{"formula": "Ti3MnRu2Al3", "sg": "#189", "xc": "DFT-r2SCAN", "spectral reflectance R(λ) at 450 nm [%]": 55, "spectral reflectance R(λ) at 550 nm [%]": 59, "spectral reflectance R(λ) at 633 nm [%]": 56, "spectral reflectance R(λ) at 650 nm [%]": 55}
{"formula": "VAu3", "sg": "#123", "xc": "DFT-r2SCAN", "volume [Å^3/atom]": 16.8}
{"formula": "SrAg2ThBr8", "sg": "#2", "xc": "r2SCAN+rVV10", "mean Bader charge on silver atoms [e]": 0.49, "mean Bader charge on strontium atoms [e]": 1.60, "mean Bader charge on thorium atoms [e]": 2.45, "mean Bader charge on bromine atoms [e]": -0.63}
{"formula": "C12H8FeN4S2", "sg": "#15", "xc": "r2SCAN+rVV10", "volume [Å^3/atom]": 11.3}